First-principles data

Q: What does SevenNet-l3i5 (machine-learned potential) give for Na2Ta2O3S3 (R3, #146)?
A: The average volume per atom is 16.7 A^3/atom.

Task: estimate the Stillinger-Weber (force field) result for ordered CdS0.5Se0.5 (C2, #5).
Answer: average volume per atom 26.2 A^3/atom

Q: What does r2SCAN give for Nb3W2Mo2 (Fmm2, #42) (ε_biax = +0.75% in the (001) plane)?
A: The average volume per atom is 16.8 A^3/atom.

Task: estimate the MACE-MPA-0 (machine-learned potential) result for PtNiAl3 (P3m1, #156) (ε_biax = +1% in the (0001) plane).
Answer: average volume per atom 15.3 A^3/atom